DFT results

Calculations on the etch step (*Si)GeHCl2 → *SiCl + GeHCl(g) (GeHCl leaving) on Si(111), with one H on each top Si atom (1.15 nm² cell) with r²SCAN+rVV10 yield a length of the newly formed Si-Cl bond in the product of 2.09 Å. With r²SCAN+rVV10, we obtain for the etch step (*O)3Si(OSi(CH3)3) + HCl(g) → (*O)2SiCl(OSi(CH3)3) + *OH (HCl breaking the Si-O back bond) on a-SiO₂ with 2.1 OSiMe3/nm² and 2.1 OH/nm² (Si site with initial Si-O bond lengths of 1.59, 1.61, 1.65 and 1.65 Å, cleavage of the 1.65 Å bond, 1.45 nm² surface cell) (remark: one patch of a glass that a learned potential made; one site of one small amorphous model) a length of the newly formed Si–Cl bond in the product of 2.04 Å and a length of the newly formed O–H bond in the product of 0.96 Å. With r²SCAN+rVV10, we obtain for the etch step (*Si)SiCl3 → *SiCl + SiCl2(g) (SiCl2 leaving; once the site has reacted with 2 HCl) on Si₀.₅Ge₀.₅(100)-(2×1) surface, each dimer atom capped by one Cl (1.22 nm² slab cell) (remark: includes the strain of a crowded layer; one random arrangement of the alloy) a length of the newly formed Si-Cl bond in the product of 2.08 Å.